{"formula": "(111) surface of aluminum, initially bare, with 14.5 chlorine atoms added per square nanometer", "case": "recoil ejection of AlCl from the surface, kick along the outward normal to the group fragment of 1 Al and 1 Cl as a whole with ligands that it shared with its neighbours, which has 8 Al-Al and 1 Cl-Al bonds to the surface and whose Al lies 5.68 Å below the highest atom, 0.83 nm² cell at 0 K, one trajectory after a recoil of 11.31 eV, the departing fragment being the kicked atoms with any ligands that hung on them, less any that have broken away", "xc": "r2SCAN molecular dynamics", "kinetic energy of the departing fragment along the normal (at 377.68 fs) [eV]": 0.46, "kinetic energy of the departing fragment along the normal (at 420.14 fs) [eV]": 0.47, "kinetic energy of the departing fragment along the normal (at 470.41 fs) [eV]": 0.32}